With r²SCAN+rVV10//rev-vdW-DF2, we obtain for the splitting of adsorbed CH2NH2 into adsorbed CHNH2 and one hydrogen adatom on the silicon-terminated (210) face of TiSi (axis lengths b < c < a) (remark: not checked against measurements) an energy change of the surface reaction, each species adsorbed on its own of -0.14 eV.
With RPBE//rev-vdW-DF2, we obtain for the elementary step Al(CH3)BrCl* + * → Al(CH3)Cl* + Br* on Al3Ta(110) with Al termination (remark: this method puts whole depositions too far uphill) an energy change of the surface reaction, each species adsorbed on its own of 0.29 eV.
Calculations on the reaction Al(Me-amd)(CH3)2* → Al(Me-amd)(CH3)* + CH3* on Cu(111) (Me-amd: N,N'-dimethylacetamidinate) with rev-vdW-DF2 (remark: this method puts whole depositions too far uphill) yield an energy change of the surface reaction, each species adsorbed on its own of -0.08 eV.
Calculations on SiF2I2(a) → SiFI2(a) + F(a) on the Si-terminated (112) face of the tetragonal polymorph of MoSi2 with r²SCAN+rVV10//rev-vdW-DF2 (remark: not checked against measurements) yield an energy change of the surface reaction, each species adsorbed on its own of -1.43 eV.